compound & space group & system & functional & remark & E$_{surf}$ [J/m²] \\
\hline
TiPtZn$_2$ & F$\bar{4}$3m, #216 & (110) surface plane & r2SCAN meta-GGA & - & 1.66 \\
ScMo & P4/nmm & (001) surface & r2SCAN meta-GGA & - & 0.82 \\
orthorhombic Ca2Si & Pnma & (100) surface & r2SCAN meta-GGA & - & 0.75 \\
Zr$_3$ZnO & Cmcm, #63 & (001) surface plane & r2SCAN meta-GGA & - & 1.93 \\
Cu$_3$SiTe$_4$ & I$\bar{4}$2m, #121 & (101) surface plane & r2SCAN meta-GGA & - & 0.42 \\
Hf$_3$Ni$_3$Sb$_4$ & I$\bar{4}$3d, #220 & (310) surface plane, spin-restricted & r2SCAN meta-GGA & may be polar & 1.42 \\
Cr$_5$B$_3$ & I4/mcm, #140 & (114) surface plane, spin-restricted & r2SCAN meta-GGA & - & 3.71 \\
Sc$_2$OI$_3$ & C2/m, #12 & (40$\bar{1}$) surface plane & r²SCAN+rVV10 & - & 0.14 \\